Compound & Space group & Case & Functional & Remark & Result & lab value \\
\hline
As$_2$O$_6$Pd (11$\bar{2}$0) surface & P$\bar{3}$1m, No. 162 & 7.4 Å thick & r2SCAN & - & electron affinity (EA) 6.41 eV & - \\
CaF2 & Pnma & - & SCAN & doubtful: it includes the strain energy of another functional's geometry & formation energy -4.24 eV per atom & CaF2 (α, Fm-3m): formation enthalpy -1220.2 kJ/mol (298 K) \\
Au$_2$MgY & P4/mmm, No. 123 & neutral Au vacancy (VAu), 32 atoms per supercell, pure elements as reference & PET-OMat-S (machine-learned potential) & - & defect formation energy 1.59 eV & - \\
Zr3Pd2In & P4/mmm & Pb substituting for In, 1 in 4 & r2SCAN & - & electronic DOS in a window of about ±0.4 eV centered on the Fermi energy 0.824 states/eV per atom & - \\
Al$_2$Ga$_3$In$_3$P$_8$ & P$\bar{4}$, No. 81 & neutral Ga-on-In antisite defect (GaIn) (site 2 of 2), 32 atoms per supercell, pure elements as reference & MACE-MPA-0 (machine-learned potential) & - & defect formation energy -0.31 eV & - \\
La$_3$Te$_4$ & I$\bar{4}$3d, No. 220 & S on the Te site (STe), site fraction 1/16 & OFR2 & - & electronic DOS in a window of about ±0.4 eV centered on the Fermi energy 0.824 states/eV per atom & - \\
GeMoSi$_3$W & P4mm, No. 99 & neutral Ge-on-Mo antisite defect (GeMo), 24-atom simulation cell & SCAN & - & electronic DOS in a window of about ±0.4 eV centered on the Fermi energy 0.287 states/eV per atom & - \\
Hf3Ge2 & P4/mbm & Mn substituting for Hf (6-fold site), 1 in 18 & r2SCAN & - & electronic DOS in a window of about ±0.4 eV centered on the Fermi energy 0.573 states/eV per atom; spin polarization around the Fermi energy 0.05 %; total spin moment per cell 2.562 μ_B; largest local spin magnetic moment μ$_{spin}$ 3.837 μ_B & - \\
AgCrFO$_3$ & C2/m, No. 12 & N on the O site (NO) (1-fold site), 16.7% N doping & PBEsol+DMFT & - & maximum long-time d-shell magnetic moment in the paramagnetic phase 0.075 μ_B; highest instantaneous on-site magnetic moment of the d electrons 1.692 μ_B & - \\
AgFeO$_2$ & - & (001) slab, roughly 10 angstroms thick, using the ordered phase's crystallographic axes, outermost silver atoms replaced by sodium & HISS & doubtful: the run may have ended in a false, metastable or unconverged electronic or spin state & largest local spin magnetic moment μ$_{spin}$ 2.595 μ_B & - \\
CGe$_3$Si$_4$ & I$\bar{4}$2m, No. 121 & N on the C site (NC), site fraction 1/8 & r2SCAN & doubtful & ΔE$_{sub}$ 0.01 eV & - \\
CuPdScSn (110) surface & F$\bar{4}$3m, No. 216 & 6.8 Å thick & r2SCAN & - & surface energy per unit area 1.26 J/m2 & - \\
Bi$_2$MgNi$_2$Zr & I$\bar{4}$2d, No. 122 & - & PBEsol & - & V/N 19.7 Å^3/atom & - \\
Y2NiZn7 & P-4m2 & neutral Ni-on-Zn antisite (site 1 of 5), 30-atom cell, from the pure elements & TM & doubtful: it includes the strain energy of another functional's geometry & defect formation energy 0.14 eV & - \\
Si$_8$TiV$_2$W & P2, No. 3 & neutral Si vacancy (Vac$_{Si}$) (site 1 of 8), 36 atoms per supercell, pure elements as reference & PET-OMAD-S (machine-learned potential) & - & defect formation energy 1.85 eV & - \\
CCaPRu$_2$ (100) surface & Cmcm, No. 63 & 7.5 Å thick & r2SCAN & - & electronic DOS in a window of about ±0.2 eV centered on the Fermi energy 0.511 states/eV per atom & - \\